Computed values

1. m-HfO₂, barium-for-hafnium substitution complexed with a vacant oxygen site, charge +1, spin 1/2, on the O site with 3 Hf at a mean 2.08 Å, about C1 symmetry, nucleus: Ba with 8 O at 2.40 to 3.35 Å, part of the defect, 2.42 Å from the atom with the most spin: r2SCAN on HSE06 geometries (remark: this charge is never the stable one; the isotropic part lacks core polarization) isotropic ¹³⁷Ba hyperfine coupling a 104 MHz, anisotropic ¹³⁷Ba hyperfine parameter b (A∥ = a + 2b) 43.9 MHz